When Ge_Ga (site 3 of 4) in Ga6PAs5 [Pmm2] (1 of 12 replaced) is calculated with hybrid DFT (HSE06), the calculated widest gap near the Fermi level is 0.945 eV and the calculated gap between filled and empty levels is 0.000 eV.
When CaB2GeO6 [R-3] is calculated with hybrid DFT (HSE06), the calculated widest gap near the Fermi level is 6.716 eV and the calculated gap between filled and empty levels is 6.716 eV.
When ordered HfS0.75Se1.25 [Pm] is calculated with rev-vdW-DF2, the calculated widest gap near the Fermi level is 0.407 eV and the calculated gap between filled and empty levels is 0.407 eV.
We ran DFT (r2SCAN) on neutral V_Ga (site 3 of 6) in ordered GaAs0.625Sb0.375 [Pmm2] (32-atom supercell) and found that its calculated widest gap near the Fermi level is 0.270 eV and its calculated gap between filled and empty levels is 0.000 eV.
We ran hybrid DFT (HSE06) on Na substituting for Mg in MgMoN2 [P63/mmc] (1 in 8) and found that its calculated widest gap near the Fermi level is 0.777 eV and its calculated gap between filled and empty levels is 0.000 eV.
When Ga_Al in sodium aluminum fluoride (NaAlF4) [P2_1/m] (1 of 4 replaced) is calculated with hybrid DFT (HSE06), the calculated widest gap near the Fermi level is 8.318 eV and the calculated gap between filled and empty levels is 8.318 eV.
We ran HISS on Ge_Zn in kesterite-type Cu2ZnSnS4 (1 of 4 replaced) and found that its calculated widest gap near the Fermi level is 1.374 eV and its calculated gap between filled and empty levels is 1.374 eV.
When Se_Po in Pb2Bi2S3Po2 [P-3m1] (1 of 8 replaced) is calculated with hybrid DFT (HSE06), the calculated widest gap near the Fermi level is 0.630 eV and the calculated gap between filled and empty levels is 0.630 eV.
When palladium platinum sulfide (PdPt3S4) [P4_2/m] is calculated with WC, the calculated widest gap near the Fermi level is 0.201 eV and the calculated gap between filled and empty levels is 0.201 eV.
We ran hybrid DFT (HSE06) on Sc_La in a sheet of lanthanum thallium iodide (LaTlI) (1 of 8 replaced) and found that its calculated widest gap near the Fermi level is 0.539 eV and its calculated gap between filled and empty levels is 0.539 eV.
When Ga_B (site 5 of 5) in AlB5N6 [P3m1] (5% Ga doping) is calculated with RS-DDH, the calculated widest gap near the Fermi level is 4.793 eV and the calculated gap between filled and empty levels is 4.793 eV.
When Tl2TiFCl4 [P4/mmm] is calculated with PBE0 (remark: doubtful), the calculated widest gap near the Fermi level is 3.002 eV.